Calculated properties

DFT-PBE run on HfO4Si [Cmmm, #65], (010) surface plane, t_film = 9.8 Å finished: theoretical smallest valence-to-conduction band gap at the same k-point = 1.078 eV
HSE06@PBE run on anatase HfO2, (100) surface plane, t_film = 8.0 Å finished: theoretical smallest valence-to-conduction band gap at the same k-point = 6.408 eV; vs experiment: bulk HfO2 (phase not stated): smallest direct gap = 5.9 eV
DFT-PBEsol run on ordered SrZr0.5Ti0.5O3 [I4/m, #87], (100) surface plane, t_film = 5.6 Å finished: theoretical smallest valence-to-conduction band gap at the same k-point = 3.666 eV
HSE06@PBE run on KI, (001) film, about 11 Å thick, with Rb for the outermost K finished: theoretical smallest valence-to-conduction band gap at the same k-point = 4.801 eV
HSE06@PBE run on Ge2N3Na [Cmc21, #36], (110) surface plane, t_film = 10.1 Å finished: theoretical smallest valence-to-conduction band gap at the same k-point = 3.355 eV
DFT-PBE run on rosiaite-type CaO6Sb2, (11-20) surface plane, t_film = 10.5 Å finished: theoretical smallest valence-to-conduction band gap at the same k-point = 1.756 eV
DFT-HSE06 run on SrS, (001) film, about 9 Å thick, with Ba for the outermost Sr finished: theoretical smallest valence-to-conduction band gap at the same k-point = 2.862 eV
DFT-PBE run on SSeSn [Imma, #74] finished: theoretical smallest valence-to-conduction band gap at the same k-point = 0.353 eV
DFT-r2SCAN run on Ge3H, free-standing 2D crystal, Cl substituted for the outermost H atoms finished: theoretical smallest valence-to-conduction band gap at the same k-point = 0.229 eV
HSE06@PBE run on ordered Sb2S1.5Te1.5 [C2/m, #12] finished: theoretical smallest valence-to-conduction band gap at the same k-point = 0.675 eV
HSE06@PBE run on Cd2MgO3 [P3m1, #156], (11-20) surface plane, t_film = 3.4 Å finished: theoretical smallest valence-to-conduction band gap at the same k-point = 3.139 eV
DFT-r2SCAN run on Al3PSb2 [I-4m2, #119] finished: theoretical smallest valence-to-conduction band gap at the same k-point = 1.165 eV